Relaxed structures from a DFT study of Al on Si's site at the perfect screw dislocation in SiC (F-43m)

They can include metastable forms and reference structures, such as a clean host or a free molecule. Learned potentials proposed many of the starting structures, and made any amorphous part.

The defect in the dipole's cell (AlC288Si287, charge +1), relaxed in r2SCAN:
576
Lattice="16.3671 -15.1168 1.5399 15.8743 15.1168 -1.5401 0 0 12.3218" pbc="T T T"
Si 23.154 7.876 -0.751
C 10.639 7.191 -0.574
C 21.359 7.279 -0.594
Si 10.641 5.306 -0.521
Si 12.421 7.832 -0.468
Si 19.551 10.428 -0.464
C 14.234 4.707 -0.381
C 19.576 4.768 -0.437
Si 16.005 5.361 -0.376
C 16 7.245 -0.412
Si 17.776 7.896 -0.441
C 12.419 9.716 -0.444
C 17.771 9.781 -0.402
Si 14.192 10.369 -0.371
Si 14.258 2.822 -0.268
C 14.174 12.253 -0.264
Si 15.937 12.912 -0.229
Si 17.853 0.342 -0.028
Si 31.33 0.305 0.007
C 15.879 14.797 -0.037
C 10.925 -0.393 0.052
Si 4.424 0.368 0.067
C 19.768 -2.805 0.323
Si 10.878 -2.28 0.299
C 4.374 2.248 0.298
Si 27.682 2.81 0.347
Si 21.543 -2.162 0.387
C 9.13 -2.99 0.524
C 25.902 2.241 0.479
Si 6.146 2.866 0.505
Si 9.096 -4.816 0.601
C 6.142 4.752 0.585
C 23.403 -5.349 0.671
Si 24.069 5.358 0.694
C 24.064 7.239 0.737
C 7.285 -5.36 0.839
Si 7.937 5.334 0.817
C 7.943 7.223 0.773
Si 25.203 -4.768 0.92
C 22.259 4.79 0.916
Si 9.742 7.813 0.93
C 25.2 -2.878 1.008
Si 22.236 2.942 0.987
Si 20.46 7.914 0.984
C 20.461 9.8 1.032
Si 5.424 -2.135 1.142
C 8.273 -0.463 1.123
C 9.805 2.143 1.077
C 11.551 4.681 1.065
Si 13.328 5.327 1.132
Si 18.676 5.395 1.112
C 13.322 7.211 1.09
C 18.678 7.275 1.083
Si 15.098 7.863 1.128
Si 11.528 10.332 1.09
C 3.653 -2.799 1.197
Si 26.979 -2.238 1.222
C 20.482 2.266 1.223
Si 11.573 2.794 1.179
C 16.906 4.739 1.175
C 15.092 9.747 1.161
Si 16.865 10.4 1.164
C 15.162 2.194 1.312
Si 16.919 2.855 1.288
C 16.841 12.285 1.276
Si 1.752 0.339 1.543
Si 9.948 0.266 1.465
Si 15.222 0.309 1.522
Si 20.466 0.386 1.481
C 13.475 -0.351 1.565
C 26.958 -0.39 1.558
C 5.321 -0.257 1.574
C 18.751 -0.289 1.56
Si 28.685 0.275 1.567
C 15.406 -12.924 1.747
Si 17.173 -12.269 1.771
C 17.084 -2.832 1.777
Si 13.519 -2.236 1.753
Si 18.845 -2.18 1.796
C 28.614 2.17 1.817
Si 3.475 2.873 1.841
C 17.154 -10.381 1.879
Si 13.582 -9.784 1.918
Si 18.929 -9.737 1.942
Si 15.348 -7.255 1.921
C 15.337 -5.367 1.886
Si 17.11 -4.722 1.887
C 11.756 -2.887 1.856
C 11.806 -10.416 1.985
C 13.571 -7.897 1.956
C 18.925 -7.847 1.969
C 20.707 -5.318 2.021
Si 11.765 -4.771 1.96
Si 8.182 -2.248 2.011
Si 9.987 -7.28 2.121
Si 20.708 -7.213 2.067
C 9.986 -5.404 2.122
Si 22.5 -4.705 2.147
C 22.51 -2.789 2.056
Si 6.999 0.443 2.106
C 7.053 2.307 2.098
Si 25.024 2.833 2.078
C 24.973 4.716 2.175
Si 23.157 7.887 2.331
Si 6.378 -4.692 2.442
C 23.187 2.282 2.443
C 8.858 4.693 2.43
C 26.117 -5.432 2.469
C 6.388 -2.793 2.538
Si 8.858 2.802 2.496
Si 21.356 5.407 2.493
C 10.641 7.19 2.513
C 21.362 7.282 2.49
Si 24.325 -2.279 2.556
Si 23.1 0.449 2.633
C 19.578 4.771 2.645
Si 10.645 5.307 2.563
Si 12.423 7.828 2.615
Si 17.773 7.895 2.64
C 12.422 9.71 2.642
Si 19.548 10.423 2.618
C 27.895 -2.909 2.737
C 14.229 4.703 2.7
Si 16.001 5.359 2.705
C 15.997 7.243 2.669
C 17.769 9.778 2.679
Si 14.195 10.365 2.712
Si 2.731 -2.174 2.803
Si 29.654 -2.238 2.84
C 12.479 2.16 2.785
Si 14.249 2.817 2.813
Si 19.577 2.897 2.754
C 14.179 12.25 2.822
C 17.826 2.23 2.851
Si 15.941 12.912 2.856
C 29.632 -0.351 3.044
C 10.733 -0.376 3.138
C 2.635 -0.292 3.051
C 16.132 -0.32 3.095
C 21.444 -0.257 3.063
Si 12.532 0.279 3.052
Si 17.869 0.346 3.06
Si 26.13 0.266 3.121
Si 31.367 0.308 3.083
Si 4.368 0.359 3.138
C 15.891 14.797 3.054
C 18.076 -12.891 3.288
Si 14.508 -12.298 3.324
C 14.422 -2.864 3.31
Si 16.182 -2.208 3.282
C 14.483 -10.407 3.433
Si 16.258 -9.761 3.429
Si 14.44 -4.75 3.418
C 19.773 -2.801 3.4
Si 10.835 -2.251 3.38
C 24.437 -0.471 3.448
C 4.373 2.249 3.379
Si 27.714 2.801 3.415
C 19.828 -10.359 3.489
C 16.247 -7.872 3.462
Si 12.674 -7.28 3.514
Si 18.025 -7.229 3.493
C 12.668 -5.396 3.486
C 18.017 -5.337 3.453
Si 19.796 -4.7 3.516
Si 21.547 -2.166 3.468
C 25.934 2.152 3.517
Si 10.901 -9.795 3.57
Si 21.607 -9.731 3.629
C 10.891 -7.916 3.618
C 21.607 -7.847 3.639
C 9.047 -2.818 3.601
Si 6.136 2.921 3.595
C 23.408 -5.367 3.748
Si 9.066 -4.739 3.679
C 6.138 4.781 3.672
Si 23.401 -7.255 3.797
Si 24.069 5.356 3.768
C 24.061 7.237 3.817
C 7.28 -5.342 3.921
Si 7.94 5.34 3.899
C 7.944 7.226 3.855
Si 25.227 -4.836 3.979
C 25.26 -3.002 4.044
C 22.269 4.757 3.989
Si 9.742 7.814 4.021
Si 22.249 2.891 4.057
Si 20.456 7.91 4.065
C 20.453 9.791 4.114
Si 5.424 -2.157 4.221
C 9.784 2.115 4.18
C 11.545 4.672 4.151
Si 13.325 5.321 4.215
Si 18.673 5.393 4.192
C 13.321 7.206 4.174
C 18.674 7.273 4.164
Si 15.097 7.86 4.21
C 15.092 9.745 4.244
Si 11.527 10.327 4.175
Si 16.867 10.4 4.246
C 3.651 -2.809 4.277
Si 27.02 -2.289 4.281
C 20.49 2.26 4.298
Si 11.562 2.78 4.269
C 16.904 4.739 4.255
C 15.16 2.194 4.388
Si 16.918 2.856 4.365
C 16.845 12.286 4.359
Si 20.526 0.394 4.547
C 13.473 -0.353 4.612
C 27.061 -0.394 4.551
C 5.261 -0.291 4.632
C 18.796 -0.288 4.643
Si 1.763 0.34 4.638
Si 15.218 0.308 4.583
Si 28.764 0.274 4.627
Si 6.981 0.417 4.623
Si 9.9 0.241 4.724
C 15.419 -12.921 4.827
Si 13.514 -2.239 4.821
Si 17.182 -12.267 4.851
C 11.752 -2.894 4.913
C 17.092 -2.829 4.86
Si 18.858 -2.181 4.88
C 28.627 2.161 4.893
Si 3.476 2.874 4.925
C 17.157 -10.38 4.96
Si 13.584 -9.786 4.999
Si 18.931 -9.738 5.022
C 13.571 -7.899 5.039
C 18.924 -7.85 5.05
Si 15.349 -7.255 5.003
C 15.339 -5.367 4.969
Si 11.763 -4.775 5.028
Si 17.113 -4.721 4.969
C 11.803 -10.427 5.067
Si 20.706 -7.223 5.146
C 20.7 -5.332 5.098
C 22.49 -2.829 5.117
C 24.413 -0.502 5.116
Si 9.985 -7.282 5.184
C 9.983 -5.405 5.171
Si 22.49 -4.729 5.22
C 7.043 2.239 5.157
Si 25.001 2.809 5.153
C 24.971 4.695 5.24
Si 8.175 -2.3 5.268
Si 23.153 7.875 5.411
Si 6.367 -4.706 5.532
Si 24.311 -2.342 5.461
C 8.848 4.689 5.511
C 26.114 -5.431 5.564
C 6.368 -2.821 5.641
C 8.265 -0.471 5.61
C 23.17 2.247 5.553
Si 8.838 2.796 5.575
Si 10.64 5.304 5.647
Si 21.354 5.396 5.567
C 10.638 7.189 5.597
C 21.36 7.271 5.564
C 19.576 4.764 5.721
Si 12.422 7.827 5.698
Si 17.775 7.896 5.721
C 12.419 9.708 5.724
Si 19.55 10.428 5.699
C 27.891 -2.909 5.823
Si 19.573 2.889 5.833
C 14.233 4.707 5.782
Si 16.003 5.361 5.786
C 15.999 7.244 5.751
C 17.77 9.781 5.761
Si 14.193 10.363 5.794
Si 2.736 -2.169 5.885
Si 29.653 -2.244 5.925
Si 23.083 0.45 5.866
C 12.497 2.163 5.867
C 17.821 2.226 5.926
Si 14.256 2.823 5.893
C 14.176 12.247 5.905
Si 15.938 12.909 5.938
Si 26.07 0.237 6.03
C 29.628 -0.358 6.132
C 2.667 -0.286 6.142
Si 12.615 0.279 6.129
Si 17.865 0.342 6.133
C 15.886 14.794 6.134
C 10.923 -0.393 6.214
C 16.117 -0.32 6.166
C 21.448 -0.282 6.204
Si 31.365 0.305 6.171
Si 4.426 0.369 6.23
C 18.079 -12.89 6.372
Si 14.518 -12.296 6.404
C 14.413 -2.861 6.389
Si 16.176 -2.208 6.36
C 14.484 -10.409 6.513
Si 16.259 -9.762 6.509
C 16.247 -7.874 6.543
C 18.017 -5.34 6.534
Si 14.435 -4.749 6.498
C 19.78 -2.807 6.481
Si 10.877 -2.28 6.46
C 4.375 2.249 6.46
Si 27.698 2.779 6.486
C 19.828 -10.357 6.572
Si 10.895 -9.799 6.648
Si 12.668 -7.28 6.594
Si 18.025 -7.231 6.573
C 12.659 -5.393 6.566
Si 19.796 -4.706 6.596
Si 21.563 -2.193 6.558
C 25.902 2.112 6.572
Si 21.606 -9.724 6.721
C 10.881 -7.911 6.697
C 21.606 -7.842 6.724
C 9.128 -2.99 6.686
Si 6.147 2.867 6.667
C 6.143 4.754 6.746
C 23.4 -5.358 6.827
Si 9.095 -4.816 6.763
Si 24.065 5.346 6.849
Si 23.401 -7.25 6.879
C 7.94 7.228 6.935
C 24.062 7.229 6.896
C 7.283 -5.362 7.001
Si 25.2 -4.779 7.047
Si 7.937 5.338 6.979
C 25.194 -2.889 7.084
Si 22.23 2.916 7.144
C 22.259 4.769 7.069
Si 9.733 7.832 7.094
Si 20.46 7.91 7.143
C 9.804 2.144 7.239
C 11.551 4.683 7.23
C 18.677 7.273 7.243
C 20.461 9.797 7.191
Si 11.517 10.339 7.247
Si 26.98 -2.269 7.346
Si 5.423 -2.135 7.305
C 8.272 -0.462 7.284
Si 11.573 2.795 7.342
C 16.905 4.737 7.335
Si 13.328 5.327 7.296
Si 18.675 5.391 7.271
C 13.321 7.212 7.256
Si 15.097 7.862 7.291
C 15.09 9.746 7.327
Si 16.864 10.399 7.328
C 3.652 -2.799 7.361
C 20.476 2.255 7.375
Si 16.918 2.854 7.446
C 16.839 12.283 7.442
C 15.16 2.193 7.471
C 26.936 -0.388 7.559
Si 9.947 0.266 7.626
Si 20.48 0.382 7.645
C 13.473 -0.352 7.723
C 5.321 -0.256 7.738
C 18.763 -0.294 7.713
Si 1.756 0.338 7.711
Si 15.22 0.307 7.679
Si 28.697 0.269 7.683
C 15.416 -12.924 7.91
Si 17.18 -12.268 7.934
C 17.087 -2.834 7.936
Si 13.517 -2.238 7.913
C 17.155 -10.381 8.041
C 15.336 -5.371 8.047
Si 17.11 -4.725 8.048
C 11.755 -2.89 8.016
Si 18.852 -2.185 7.957
C 28.604 2.155 7.97
Si 3.475 2.874 8.004
C 11.791 -10.444 8.142
Si 13.578 -9.796 8.078
Si 18.93 -9.738 8.104
C 13.566 -7.907 8.117
C 18.923 -7.85 8.131
Si 15.345 -7.26 8.082
Si 11.764 -4.774 8.121
Si 20.705 -7.218 8.228
C 20.699 -5.327 8.181
C 22.486 -2.817 8.205
Si 8.181 -2.248 8.172
Si 24.984 2.795 8.249
Si 9.985 -7.286 8.282
C 9.985 -5.409 8.283
Si 22.489 -4.719 8.306
Si 6.999 0.444 8.269
C 7.054 2.308 8.26
C 24.969 4.686 8.318
Si 23.156 7.884 8.489
C 26.096 -5.398 8.631
Si 6.377 -4.693 8.603
Si 24.289 -2.284 8.587
C 23.144 2.294 8.636
C 8.858 4.697 8.592
C 21.362 7.277 8.646
C 6.387 -2.793 8.699
Si 8.858 2.804 8.658
Si 10.643 5.316 8.725
Si 21.354 5.402 8.652
C 10.636 7.207 8.674
C 24.415 -0.472 8.763
C 19.576 4.766 8.802
C 15.998 7.241 8.83
Si 12.419 7.839 8.777
Si 17.774 7.893 8.8
C 12.411 9.723 8.804
C 17.769 9.776 8.84
Si 19.549 10.421 8.778
C 27.869 -2.904 8.885
Si 23.012 0.495 8.881
C 12.48 2.159 8.946
Si 19.571 2.89 8.915
C 14.23 4.702 8.862
Si 16.002 5.357 8.866
Si 14.187 10.37 8.874
Si 2.729 -2.175 8.966
Si 29.634 -2.241 8.999
C 17.82 2.225 9.006
Si 14.249 2.815 8.974
C 14.163 12.254 8.983
Si 15.929 12.911 9.018
C 29.594 -0.356 9.193
C 2.633 -0.294 9.218
C 16.124 -0.323 9.246
C 21.4 -0.267 9.25
Si 26.061 0.249 9.171
Si 12.532 0.278 9.211
Si 17.86 0.34 9.213
Si 31.344 0.303 9.243
C 15.868 14.796 9.216
C 10.732 -0.376 9.298
Si 4.367 0.359 9.302
Si 16.18 -2.211 9.44
C 18.077 -12.892 9.453
Si 14.504 -12.304 9.484
C 14.42 -2.868 9.469
Si 10.835 -2.252 9.54
C 4.372 2.25 9.541
C 14.476 -10.414 9.594
Si 16.254 -9.765 9.59
C 16.243 -7.876 9.624
C 12.665 -5.403 9.646
C 18.013 -5.341 9.615
Si 14.438 -4.754 9.579
C 19.772 -2.804 9.562
Si 21.551 -2.174 9.635
Si 27.687 2.785 9.577
C 19.828 -10.358 9.651
Si 10.893 -9.812 9.729
Si 12.669 -7.288 9.675
Si 18.022 -7.232 9.654
Si 19.792 -4.704 9.678
C 25.903 2.126 9.671
Si 21.607 -9.729 9.792
C 10.886 -7.929 9.776
C 21.606 -7.846 9.801
Si 9.066 -4.742 9.839
C 9.047 -2.82 9.761
Si 6.136 2.922 9.757
C 6.139 4.783 9.834
C 23.397 -5.357 9.911
Si 24.061 5.351 9.929
Si 23.399 -7.247 9.96
C 7.942 7.234 10.016
C 24.061 7.234 9.971
C 7.279 -5.345 10.08
Si 25.195 -4.773 10.141
Si 7.94 5.346 10.06
C 25.192 -2.9 10.195
Si 22.229 2.913 10.24
C 22.257 4.772 10.157
Si 9.734 7.838 10.179
Si 20.457 7.909 10.224
C 9.786 2.116 10.341
C 11.546 4.673 10.308
C 13.32 7.21 10.332
C 18.676 7.271 10.323
C 20.454 9.791 10.274
Si 11.513 10.354 10.336
C 3.652 -2.811 10.438
Si 26.976 -2.263 10.426
Si 5.425 -2.157 10.382
Si 11.564 2.78 10.429
C 16.905 4.737 10.416
Si 13.326 5.323 10.375
Si 18.675 5.391 10.352
Si 15.098 7.862 10.369
C 15.091 9.747 10.402
Si 16.866 10.401 10.405
C 15.161 2.192 10.549
C 20.472 2.26 10.46
Si 16.918 2.853 10.526
C 16.842 12.286 10.517
C 26.967 -0.422 10.612
Si 15.217 0.306 10.741
Si 20.476 0.385 10.723
C 13.472 -0.356 10.771
C 5.262 -0.292 10.794
C 18.753 -0.291 10.791
Si 1.749 0.338 10.8
Si 28.675 0.263 10.771
Si 6.981 0.417 10.784
Si 9.902 0.241 10.884
C 15.405 -12.926 10.989
Si 17.173 -12.271 11.013
C 17.084 -2.834 11.02
Si 13.513 -2.241 10.981
Si 18.847 -2.18 11.038
C 17.153 -10.383 11.12
C 15.335 -5.371 11.13
Si 17.109 -4.724 11.13
C 11.751 -2.895 11.073
C 28.594 2.157 11.058
Si 3.473 2.873 11.086
C 11.791 -10.439 11.226
Si 13.575 -9.795 11.161
Si 18.928 -9.74 11.183
C 13.565 -7.906 11.2
C 18.922 -7.852 11.211
Si 15.345 -7.26 11.165
Si 11.762 -4.777 11.189
Si 9.983 -7.286 11.343
Si 20.704 -7.221 11.308
C 9.982 -5.408 11.331
C 20.696 -5.332 11.262
C 22.475 -2.822 11.286
C 7.043 2.239 11.317
Si 22.482 -4.717 11.386
Si 8.176 -2.3 11.429
Si 24.984 2.812 11.358
C 24.964 4.707 11.397
C 26.096 -5.391 11.723
Si 6.368 -4.707 11.691
Si 24.277 -2.299 11.708
C 23.146 2.278 11.727
Si 8.838 2.796 11.735
C 8.849 4.689 11.67
Si 21.353 5.409 11.733
C 6.369 -2.821 11.801
C 8.266 -0.471 11.77
C 27.861 -2.882 11.985
Si 2.734 -2.17 12.044
C 24.352 -0.519 12.036
C 12.499 2.162 12.027
Si 19.572 2.892 11.998
Si 29.628 -2.234 12.085
C 17.819 2.227 12.09
Si 22.991 0.5 12.184
C 29.572 -0.352 12.29
C 2.663 -0.287 12.299
C 16.108 -0.321 12.329
C 21.341 -0.267 12.318
Si 12.617 0.278 12.29
Al 26.074 0.299 12.29
C 18.073 -12.892 12.533
C 14.41 -2.861 12.549
Si 16.173 -2.209 12.52
Si 14.495 -12.305 12.567
C 14.477 -10.414 12.674
C 19.827 -10.358 12.732
Si 16.254 -9.765 12.67
C 16.245 -7.876 12.704
Si 18.023 -7.232 12.734
C 12.658 -5.393 12.727
C 18.015 -5.341 12.695
Si 14.434 -4.749 12.659
Si 10.891 -9.798 12.812
Si 12.667 -7.279 12.756
Si 19.793 -4.702 12.758
Si 21.606 -9.723 12.882
C 10.88 -7.908 12.857
C 21.607 -7.84 12.886
Si 23.401 -7.244 13.042
